Computed values

| crystal | symmetry | case | theory | result |
|---|---|---|---|---|
| EuKGeSe4 | #11 | 151Eu Mössbauer spectrum | r2SCAN+rVV10 | isomer shift against EuF3 (Eu) -8.1 mm/s; quadrupole coupling (Eu) 10.53 mm/s; field gradient Vzz (Eu) 8.38 ×10²¹ V/m²; field gradient's asymmetry (Eu) 0.44 |
| Sn5SrSe6 | #12 | - | r2SCAN shifted to the HSE06 gap + spin-orbit coupling | refractive index at 589 nm (at 14° from c) 4.45; refractive index at 589 nm (along b) 4.66; refractive index at 589 nm (at 33° from a) 4.99 |